Relaxed structures from a DFT study of the aqueous cleavage of the Ge-Si bond of Ge(OH)3-SiH3 (a cluster model of SiGe) by F⁻ with NH4⁺; 3 further explicit waters, its parts already together

They can include metastable forms and fragments. Learned potentials proposed many of the starting structures.

The reactants' complex (1 F, 1 Ge, 16 H, 1 N, 6 O and 1 Si atoms, singlet), relaxed in B3LYP-D4 in a continuum of water:
26
pbc="F F F"
O -0.807 -0.79 -0.921
Ge -0.647 1.003 -1.075
O 0.432 1.562 0.258
O -2.217 1.774 -0.687
Si 0.102 1.535 -3.281
F -1.552 -1.41 1.469
N 0.68 -0.846 2.706
O 2.489 -0.284 0.569
O 1.592 -2.009 -1.323
O -3.005 0.727 1.721
H -1.105 -1.065 -0.001
H 1.236 0.999 0.335
H -2.562 1.447 0.186
H -0.892 1.04 -4.262
H 0.251 3.005 -3.387
H 1.408 0.865 -3.481
H 0.561 0.012 3.255
H -0.24 -1.091 2.222
H 1.423 -0.69 1.992
H 0.961 -1.603 3.336
H 2.316 -0.935 -0.16
H 3.447 -0.143 0.596
H 0.685 -1.611 -1.249
H 1.874 -1.828 -2.232
H -2.491 -0.129 1.665
H -3.937 0.465 1.749

The products' complex (1 F, 1 Ge, 16 H, 1 N, 6 O and 1 Si atoms, singlet), relaxed in B3LYP-D4 in a continuum of water:
26
pbc="F F F"
O 0.651 0.426 -2.237
Ge 1.221 0.539 -0.517
O 0.927 -0.868 0.595
O 2.18 1.953 0.07
Si 1.383 0.246 3.684
F 2.844 -0.291 -1.054
N -1.86 -0.893 -2.238
O -0.394 1.34 -0.066
O -1.405 -2.239 0.211
O -2.862 1.53 -1.127
H 1.348 0.024 -2.779
H 1.696 -1.46 0.585
H 3.127 1.768 -0.037
H 0.436 1.148 2.988
H 1.586 0.744 5.07
H 2.69 0.237 2.985
H -0.543 -1.785 0.387
H -1.79 -1.52 -1.405
H -2.221 -1.4 -3.05
H -2.469 -0.085 -1.998
H -0.422 1.563 0.876
H 0.828 -1.127 3.75
H -1.195 -3.184 0.188
H -0.91 -0.506 -2.426
H -2.898 2.3 -1.714
H -1.947 1.54 -0.739

An intermediate (1 F, 1 Ge, 16 H, 1 N, 6 O and 1 Si atoms, singlet), relaxed in B3LYP-D4 in a continuum of water:
26
pbc="F F F"
O -0.713 -2.341 -0.193
Ge -1.301 -0.577 0.119
O -0.827 -0.016 -1.56
O 0.02 -0.399 1.35
Si -3.6 -0.835 0.711
F -1.689 1.423 0.467
N 2.53 1.476 0.229
O 1.907 -0.252 -1.861
O 1.883 -2.786 -0.727
O 0.288 3.134 0.552
H -1.27 -2.796 -0.843
H -1.069 0.92 -1.652
H -0.013 0.496 1.721
H -4.031 -2.251 0.595
H -4.429 0.004 -0.189
H -3.775 -0.384 2.114
H 2.33 0.815 -0.57
H 3.368 2.029 0.021
H 2.693 0.935 1.084
H 1.71 2.116 0.374
H 2.034 -1.156 -1.488
H 0.926 -0.14 -1.84
H 0.922 -2.657 -0.495
H 2.342 -2.843 0.124
H 0.256 3.567 1.418
H -0.491 2.517 0.539

An intermediate (1 F, 1 Ge, 16 H, 1 N, 6 O and 1 Si atoms, singlet), relaxed in B3LYP-D4 in a continuum of water:
26
pbc="F F F"
O 2.488 -0.193 1.519
Ge 1.346 -1.174 0.613
O -0.292 -1.137 1.284
O 1.432 -0.831 -1.108
Si -0.758 -2.277 -3.14
F 1.936 -2.814 0.897
N -0.123 2.179 -0.667
O -0.72 0.775 3.251
O -1.774 -0.141 -0.717
O 1.148 2.146 1.866
H 2.119 0.718 1.669
H -0.942 -0.811 0.601
H 0.661 -1.212 -1.64
H -2.134 -2.191 -3.784
H -0.737 -3.775 -2.875
H 0.076 -2.262 -4.411
H 0.587 2.042 -1.395
H -0.619 3.058 -0.845
H 0.346 2.221 0.268
H -0.795 1.38 -0.695
H -0.448 0.451 4.123
H -0.59 0.011 2.641
H -1.441 -0.72 -1.46
H -2.743 -0.17 -0.766
H 1.51 2.945 2.278
H 0.469 1.782 2.493
